Computed values

Compound, System, Theory, Remark, Stiffness tensor element c11 [GPa], Stiffness tensor element c12 [GPa], Stiffness tensor element c13 [GPa], Stiffness tensor element c33 [GPa], Stiffness tensor element c44 [GPa]
wurtzite GaN with Ca on 8.33% of the cation sites and Hf on 8.33% of the cation sites, "stress-free, one quasi-random Ga40Ca4Hf4N48 cell, single domain", DFT (LDA), not checked against measurements, 301, 137, 113, 301, 79
wurtzite GaN co-doped with Mg (16.7% of cation sites) and Si (16.7% of cation sites), "(0001) film at -2% biaxial strain, one quasi-random Ga32Mg8Si8N48 cell, single domain", DFT-r2SCAN, not checked against measurements, 376, 156, 102, 398, 90